Simulation summary

PBEsol run on YScInN3 in C2/m, at 16 GPa finished: calculated energy band gap = 0.9 eV
MACE-MPA-0+D3(BJ) (machine-learned potential) run on SnZn₂GeO₆ in R3, rhombohedral, +3% uniaxial strain along [0001] finished: E_strain = 6.319 meV per atom, applied uniaxial stress (σ > 0 for tension) = 6.452 GPa
r2SCAN run on Zr₄Hf₃N₇ in C2/m, monoclinic, +3% biaxial strain in the (100) plane, other dimensions held finished: density of states N(E) averaged over approximately EF ± 0.4 eV = 0.337 states/eV per atom
PBE run on Al₃InO₆ in Cm, monoclinic finished: direction-averaged hole mass mh (harmonic mean) = 5.375 mₑ